Simulation summary

Within LAK on r²SCAN geometries, an O atom (bonded to 1 In, 1 Ga and 1 Zn; 1.73 Å from the defect) at an O vacancy holding two H (charge 0; as one H on metal and a hydroxyl; the missing O was bonded to 3 In; nearest metals In at 2.0 Å, In at 2.2 Å, In at 2.3 Å, Zn at 3.0 Å and In at 3.2 Å) in InGaZnO4 in the amorphous phase (remark: such values missed their lab check; a learned potential made the glass; includes a lasting rearrangement of the glass; the sign means little, as η is near 1) is found to have a quadrupole coupling C_Q of ¹⁷O of 3.40 MHz.
Within r2SCAN, an O atom (bonded to 3 In at 2.03 to 2.26 Å) in a-InGaZnO (In:Ga:Zn = 5:1:3) (quenched structure 5, no defects) (remark: such values missed their lab check; a learned potential made the glass) is found to have a quadrupole coupling C_Q of ¹⁷O of 4.07 MHz and a field-gradient asymmetry η of 0.51.
An O atom (bonded to 2 In and 2 Ga; 3.03 Å from the defect) at an O vacancy holding two H (charge +2; as one H on metal and a hydroxyl; the missing O was bonded to 1 In, 1 Ga and 1 Zn; nearest metals Zn at 1.9 Å, Ga at 1.9 Å, In at 2.3 Å, Ga at 3.3 Å and In at 3.7 Å) in a-InGaZnO (In:Ga:Zn = 3:2:1) was studied in r2SCAN (remark: such values missed their lab check; a learned potential made the glass), where its quadrupole coupling C_Q of ¹⁷O equals 3.04 MHz and its field-gradient asymmetry η equals 0.63.
Within r2SCAN, an O atom (bonded to 3 Ga; 2.81 Å from the defect) at an O vacancy holding one H (charge +1; as H on metal; the missing O was bonded to 3 Ga; nearest metals Ga at 1.9 Å, Ga at 1.9 Å, Ga at 2.2 Å, Ga at 3.2 Å and Ga at 3.4 Å) in Ga2O3 in the amorphous phase (remark: such values missed their lab check; a learned potential made the glass) is found to have a quadrupole coupling C_Q of ¹⁷O of 5.11 MHz and a field-gradient asymmetry η of 0.35.
Within r2SCAN, an O atom (bonded to 2 In and 2 Zn; 2.93 Å from the defect) at an O vacancy (charge +2; the missing O was bonded to 2 In and 2 Zn; nearest metals Zn at 2.2 Å, In at 2.5 Å, In at 2.6 Å, Zn at 2.7 Å and Zn at 3.1 Å) in non-crystalline In-Zn oxide of metal composition In:Zn = 1:2 (remark: such values missed their lab check; a learned potential made the glass) is found to have a quadrupole coupling C_Q of ¹⁷O of 1.78 MHz and a field-gradient asymmetry η of 0.53.
An O atom (bonded to 1 Ga and 3 Zn at 1.88 to 2.42 Å) in non-crystalline Ga-Zn oxide of metal composition Ga:Zn = 1:2 (quenched structure 7, no defects) was studied in r2SCAN (remark: such values missed their lab check; a learned potential made the glass; the sign means little, as η is near 1), where its quadrupole coupling C_Q of ¹⁷O equals 3.85 MHz and its field-gradient asymmetry η equals 0.95.
Within r2SCAN, an O atom (bonded to 3 Ga at 1.81 to 2.12 Å) in a-InGaZnO (In:Ga:Zn = 1:4:1) (quenched structure 6, no defects) (remark: such values missed their lab check; a learned potential made the glass) is found to have a quadrupole coupling C_Q of ¹⁷O of 5.05 MHz and a field-gradient asymmetry η of 0.71.
An O atom (bonded to 4 Zn; 2.98 Å from the defect) at an O vacancy (charge 0; the missing O was bonded to 4 Zn; nearest metals Zn at 1.5 Å, Zn at 1.5 Å, Zn at 1.9 Å, Zn at 2.4 Å and Zn at 3.4 Å) in non-crystalline Ga-Zn oxide of metal composition Ga:Zn = 1:5 was studied in r2SCAN (remark: such values missed their lab check; a learned potential made the glass), where its quadrupole coupling C_Q of ¹⁷O equals -1.85 MHz and its field-gradient asymmetry η equals 0.51.
An O atom (bonded to 2 In and 2 Zn; 3.42 Å from the defect) at an O vacancy holding one H (charge +1; as H on metal; the missing O was bonded to 1 In and 2 Zn; nearest metals Zn at 1.9 Å, In at 1.9 Å, Zn at 2.4 Å, In at 3.4 Å and In at 3.5 Å) in non-crystalline In-Zn oxide of metal composition In:Zn = 2:1 was studied in LAK on r²SCAN geometries (remark: such values missed their lab check; a learned potential made the glass; the sign means little, as η is near 1), where its quadrupole coupling C_Q of ¹⁷O equals 1.48 MHz.
Within r2SCAN, an O atom (bonded to 1 In and 2 Ga; 3.99 Å from the defect) at an O vacancy (charge +2; the missing O was bonded to 1 In, 2 Ga and 1 Zn; nearest metals In at 1.9 Å, Ga at 2.2 Å, Zn at 2.2 Å, Ga at 2.3 Å and Zn at 2.9 Å) in a-InGaZnO (In:Ga:Zn = 2:1:1) (remark: such values missed their lab check; a learned potential made the glass) is found to have a quadrupole coupling C_Q of ¹⁷O of 6.93 MHz and a field-gradient asymmetry η of 0.17.
An O atom (bonded to 2 In and 1 Zn; 2.53 Å from the defect) at an O vacancy holding two H (charge +2; as one H on metal and a hydroxyl; the missing O was bonded to 3 In; nearest metals In at 2.1 Å, In at 2.1 Å, In at 2.2 Å, In at 3.0 Å and In at 3.5 Å) in a-InGaZnO (In:Ga:Zn = 4:1:1) was studied in LAK on r²SCAN geometries (remark: such values missed their lab check; a learned potential made the glass; the structure isn't a minimum in HSE06), where its quadrupole coupling C_Q of ¹⁷O equals 5.97 MHz.
Within r2SCAN, an O atom (bonded to 1 Ga and 3 Zn; 3.08 Å from the defect) at interstitial H (charge -1; as a hydroxyl; nearest metals Ga at 2.3 Å, Zn at 2.3 Å, Zn at 2.6 Å, Zn at 2.7 Å and Zn at 2.8 Å) in a-InGaZnO (In:Ga:Zn = 1:3:6) (remark: such values missed their lab check; a learned potential made the glass; metals trap two of the electrons, and in HSE06 such forms are almost never as stable as charge +1) is found to have a quadrupole coupling C_Q of ¹⁷O of -4.21 MHz and a field-gradient asymmetry η of 0.72.
Within HSE06 on r²SCAN geometries, an O atom (bonded to 2 In and 2 Zn; 2.68 Å from the defect) at an O vacancy holding two H (charge +2; as one H on metal and a hydroxyl; the missing O was bonded to 2 In and 2 Zn; nearest metals Zn at 1.9 Å, In at 2.1 Å, Zn at 2.6 Å, In at 3.0 Å and In at 3.6 Å) in non-crystalline In-Zn oxide of metal composition In:Zn = 1:1 (remark: such values missed their lab check; a learned potential made the glass) is found to have a quadrupole coupling C_Q of ¹⁷O of 2.18 MHz.
Within HSE06 on r²SCAN geometries, an O atom (bonded to 3 Ga at 1.86 to 2.12 Å) in non-crystalline Ga-Zn oxide of metal composition Ga:Zn = 5:1 (quenched structure 8, no defects) (remark: such values missed their lab check; a learned potential made the glass) is found to have a quadrupole coupling C_Q of ¹⁷O of 6.15 MHz.
An O atom (bonded to 2 In and 1 Ga at 1.85 to 2.05 Å) in non-crystalline In-Ga oxide of metal composition In:Ga = 1:2 (quenched structure 3, no defects) was studied in r2SCAN (remark: such values missed their lab check; a learned potential made the glass), where its quadrupole coupling C_Q of ¹⁷O equals 2.57 MHz and its field-gradient asymmetry η equals 0.33.
Within LAK on r²SCAN geometries, an O atom (bonded to 4 In; 2.60 Å from the defect) at an O vacancy with one H 3.8 Å away (charge -1; as H on metal; the missing O was bonded to 3 In; the metals nearest to the vacant site are In at 1.8 Å, In at 1.9 Å, In at 2.2 Å, In at 3.5 Å and In at 3.5 Å) in In2O3 in the amorphous phase (remark: such values missed their lab check; a learned potential made the glass; it may ionize in a larger cell; metals trap two of the electrons, and in HSE06 such forms are almost never as stable as charge +1) is found to have a quadrupole coupling C_Q of ¹⁷O of -3.29 MHz.
An O atom (bonded to 2 Ga and 1 Zn; 2.98 Å from the defect) at interstitial H (charge -1; as H on metal; nearest metals Zn at 1.8 Å, In at 2.0 Å, Zn at 2.6 Å, Ga at 2.8 Å and Ga at 2.9 Å) in a-InGaZnO (In:Ga:Zn = 1:3:2) was studied in HSE06 on r²SCAN geometries (remark: such values missed their lab check; a learned potential made the glass; usually not the lowest form at this charge), where its quadrupole coupling C_Q of ¹⁷O equals 5.72 MHz.
Within r2SCAN, an O atom (bonded to 2 In and 1 Ga; 2.51 Å from the defect) at interstitial H (charge -1; as a hydroxyl; nearest metals In at 2.5 Å, Ga at 2.7 Å, In at 2.8 Å, In at 2.8 Å and In at 3.1 Å) in non-crystalline In-Ga oxide of metal composition In:Ga = 3:1 (remark: such values missed their lab check; a learned potential made the glass; metals trap two of the electrons, and in HSE06 such forms are almost never as stable as charge +1) is found to have a quadrupole coupling C_Q of ¹⁷O of 6.02 MHz and a field-gradient asymmetry η of 0.10.
Within HSE06 on r²SCAN geometries, an O atom (bonded to 2 In and 2 Zn at 1.99 to 2.47 Å) in amorphous In-Ga-Zn oxide (In:Ga:Zn = 5:1:6) (defect-free, quenched sample 6) (remark: such values missed their lab check; a learned potential made the glass) is found to have a quadrupole coupling C_Q of ¹⁷O of 3.38 MHz.
An O atom (bonded to 1 In and 3 Ga; 2.74 Å from the defect) at an O vacancy holding one H (charge +1; as H on metal; the missing O was bonded to 1 In and 2 Ga; nearest metals Ga at 1.9 Å, Ga at 2.5 Å, In at 2.6 Å, In at 2.9 Å and Ga at 3.6 Å) in non-crystalline In-Ga oxide of metal composition In:Ga = 2:1 was studied in LAK on r²SCAN geometries (remark: such values missed their lab check; a learned potential made the glass), where its quadrupole coupling C_Q of ¹⁷O equals 1.87 MHz.
Within HSE06 on r²SCAN geometries, an O atom (bonded to 3 In and 1 Ga; 3.41 Å from the defect) at an O vacancy (charge +2; the missing O was bonded to 2 In and 1 Zn; nearest metals Zn at 2.4 Å, Zn at 2.6 Å, In at 2.7 Å, In at 3.0 Å and In at 3.1 Å) in a-InGaZnO (In:Ga:Zn = 2:1:3) (remark: such values missed their lab check; a learned potential made the glass) is found to have a quadrupole coupling C_Q of ¹⁷O of 2.08 MHz.
Within HSE06 on r²SCAN geometries, an O atom (neighbours Zn at 1.86 Å (which has 4 O), In at 2.08 Å (6 O), In at 2.14 Å (4 O); 2.7 Å from the defect) at an O vacancy (charge 0; the missing O was bonded to 2 In, 1 Ga and 1 Zn; nearest metals In at 1.4 Å, Ga at 1.7 Å, In at 2.5 Å, Zn at 2.6 Å and In at 3.5 Å) in a-InGaZnO (In:Ga:Zn = 10:1:1) (remark: such values missed their lab check; a learned potential made the glass) is found to have a quadrupole coupling C_Q of ¹⁷O of 3.79 MHz and a field-gradient asymmetry η of 0.74.
An O atom (bonded to 3 In and 1 Zn; 3.12 Å from the defect) at an O vacancy (charge +2; the missing O was bonded to 1 In and 3 Zn; nearest metals Zn at 2.1 Å, Zn at 2.1 Å, In at 2.5 Å, Zn at 2.8 Å and In at 3.3 Å) in non-crystalline In-Zn oxide of metal composition In:Zn = 1:3 was studied in LAK on r²SCAN geometries (remark: such values missed their lab check; a learned potential made the glass), where its quadrupole coupling C_Q of ¹⁷O equals 2.25 MHz.
Within LAK on r²SCAN geometries, an O atom (bonded to 3 In and 1 Zn; 2.85 Å from the defect) at an O vacancy holding one H (charge -1; as H on metal; the missing O was bonded to 1 In, 1 Ga and 1 Zn; nearest metals Ga at 1.8 Å, Zn at 2.5 Å, In at 2.6 Å, Zn at 3.0 Å and In at 3.5 Å) in a-InGaZnO (In:Ga:Zn = 4:2:3) (remark: such values missed their lab check; a learned potential made the glass; it may ionize in a larger cell; metals trap two of the electrons, and in HSE06 such forms are almost never as stable as charge +1) is found to have a quadrupole coupling C_Q of ¹⁷O of -1.91 MHz.